Compound	Space group	System	Method	Remark	Result
TaNbMo10	C2/m	-	DFT-HSE06	-	calculated band gap 0.00 eV
TiMn3Co4	Im-3m	-	DFT-r2SCAN	doubtful	formation energy -0.31 eV per atom
LaAu	Pnma	-	rMS-RPBEl	-	density of states within about 0.4 eV of the Fermi level 0.826 states/eV per atom
TiHf2NbC4	R3m	neutral Hf on the Nb site (HfNb), 32-atom cell	DFT-PBEsol	-	density of states within about 0.4 eV of the Fermi level 0.215 states/eV per atom
PrRu4As12	Im-3	Mn substituting for Ru, 1 in 8	PBEsol+SOC	-	density of states within about 0.4 eV of the Fermi level 0.628 states/eV per atom; net spin moment of the cell 5.703 μB; largest spin moment on one atom 2.120 μB; largest orbital moment on one atom, in size 1.645 μB
Sn3Ge3Si	Cm	neutral vacant Sn site (VSn) (site 5 of 6), 42-atom cell, from the pure elements	DFT-r2SCAN	-	formation energy 1.88 eV
trirutile-type nickel antimonate	-	(100) slab, 7.0 Å film	HISS	-	ionization energy 9.44 eV
SrPd2Au4	I4/mmm	neutral vacant Pd site (VPd), 28-atom cell	DFT-HSE06	-	density of states within about 0.4 eV of the Fermi level 0.216 states/eV per atom
Ir2B3	P6_3/mmc	-	r2SCAN+D3(BJ)-ATM	-	density of states within about 0.2 eV of the Fermi level 0.214 states/eV per atom
FeAsSe	P2_1/c	(001) slab, 10.8 Å film	DFT-PBEsol	doubtful: the cells may differ in a second way, such as a distortion that only some of them made, so their differences needn't come from the stated change	surface energy 1.03 J/m²
MgRh2Zn2	P4/mbm	(100) slab, 6.9 Å film	DFT-r2SCAN	-	work function 4.32 eV
Tl3AsSe3	R3m	neutral Se interstitial, 28-atom cell, from the pure elements	MACE-MPA-0 (machine-learned potential)	-	formation energy 0.58 eV